[RPA@PBEsol] orthorhombic Cr2TaB4 (Immm, no. 71) (remark: doubtful: it includes the strain energy of another functional's geometry): E_f = -0.56 eV/atom
[MACE-MPA-0 (machine-learned potential)] cubic AlIrZrCa (F-43m, no. 216): speed of sound (longitudinal, polycrystalline) = 5.350 km/s, aggregate shear-wave velocity VS = 2.749 km/s, ΘD (elastic) = 347.8 K
[MACE-MPA-0 (machine-learned potential)] SnGeSeTe (R3m): lowest zone-center optical phonon frequency (negative if imaginary) = 58.63 cm^-1
[LDA] monoclinic MoAgP2S6 (P2/c, no. 13): DOS near EF (about ±0.4 eV) = 0.197 states/eV per atom